DFT results

hydroxylated α-cristobalite SiO<sub>2</sub>(101) with 4.9 single silanols per nm², reaction O-GaMe2* + H2O → O-GaMe(OH)* + CH4 (co-reactant's ligand exchange; following O-H* + GaMe3 → O-GaMe2* + CH4; the grafted Ga is bonded to one O and one OH of the surface), 1.63 nm² supercell by rev-vdW-DF2//r2SCAN+rVV10 (remark: r2SCAN+rVV10 missed its lab check on barriers) → activation energy from the adsorbed state 1.15 eV, relative energy of the transition state (zero = separated reactants) 0.34 eV, reverse barrier from the adsorbed products 1.07 eV